Calculated properties

formula & symmetry & case & theory & 50% quantile of the κ$_L$-weighted phonon frequency distribution [1/cm] & 90% quantile of the κ$_L$-weighted phonon frequency distribution [1/cm] \\
\hline
Zr$_3$InF$_{15}$ & R$\bar{3}$c & at a temperature of 300 K & r2SCAN meta-GGA & 77 & 239 \\